Calculated properties

Within r²SCAN-D4//ωB97X-D3(BJ), the gas-phase DEA reaction IrO4 + e⁻ → IrO3⁻ + O (remark: not checked against measurements) is found to have a thermochemical threshold energy at 0 K of -0.05 eV.

A Zn atom (bonded to 4 O; 3.14 Å from the defect) at interstitial H (charge -1; as H on metal; nearest metals Zn at 1.7 Å, Zn at 1.8 Å, Zn at 2.4 Å, Zn at 2.6 Å and Zn at 2.6 Å) in amorphous mixed oxide of indium, gallium and zinc in the atomic proportions 1:1:4 was studied in DFT-r2SCAN (remark: not checked against measurements; a learned potential made the glass; usually not the lowest form at this charge; without the cell's charged background, about 0.2 eV higher per unit of positive charge; with the core hole its sign may differ), where its initial-state Zn 1s binding-energy shift (relative to its element's mean in the defect-free film) equals -0.05 eV and its initial-state Zn 1s binding-energy shift (relative to the same atom without the defect) equals -0.24 eV.

the ionizing collision of an electron with a free GeCl2I molecule producing GeCl2 + I⁺ + 2e was studied in CCSD(T)//ωB97X-D3(BJ) (remark: not checked against measurements), where its thermochemical threshold energy at 0 K equals 10.97 eV.

Within DFT-HSE06, Ir on Zr's site in monoclinic ZrO2 [P21/c] (in its lowest form at each charge) (remark: not checked against measurements) is found to have a lowest principal value of the elastic dipole (positive if it expands the crystal) (charge -1, Fermi level at the valence band top) of -7.5 eV, a middle principal value of the elastic dipole (positive if it expands the crystal) (charge -1, Fermi level at the valence band top) of -1.3 eV and a highest principal value of the elastic dipole (positive if it expands the crystal) (charge -1, Fermi level at the valence band top) of 5.4 eV.

the reaction SiCl2SiCl3* → SiCl3* + SiCl2* on Si-terminated Mo3Si(110) was studied in rev-vdW-DF2 (remark: not checked against measurements), where its reaction energy (each species adsorbed separately) equals -0.58 eV.

Within rev-vdW-DF2, CO adsorbed on Ir(111) with an C precoverage of 3.9 nm⁻² (1.03 nm² cell) (remark: the search may have missed a lower arrangement of the layer) is found to have a net Bader charge on the adsorbate of -0.07 e, a work function change on adsorption of 0.05 eV and a highest harmonic wavenumber of the adsorbate of 2023 cm-1.

Within transition-state theory on HSE06-D3(BJ)//r²SCAN+rVV10, the reaction [C6H4N3]* + MoO2Cl2 → Cl* + [C6H4N3]MoO2Cl at a full inhibitor layer of benzotriazole (bound by benzotriazole + OH* → C6H4N3* + H2O; 3.6 per nm²) on amorphous Al2O3 with 7.2 OH/nm² (1.11 nm² cell, gas at 10 Pa) (remark: not checked against measurements; from a constrained structure, not a true saddle; one patch of a glass that a learned potential made; the slab has a lower form; the top may be a constrained point on the way into the layer; with estimated vibrations) is found to have a log10 of the rate constant of the reaction from the adsorbed state in s⁻¹ (400 °C) of -4.2.

Within scalar-relativistic r²SCAN, the Mn–Hg pair (neutral atoms, isolated) (lowest electronic state found, relative to the separate atoms) (remark: not checked against measurements) is found to have an interaction energy (1.3 Å apart) of 50.52 eV, an interaction energy (1.4 Å apart) of 34.36 eV, an interaction energy (1.5 Å apart) of 23.65 eV, an interaction energy (1.6 Å apart) of 15.82 eV, an interaction energy (1.8 Å apart) of 7.019 eV and an interaction energy (2 Å apart) of 3.093 eV.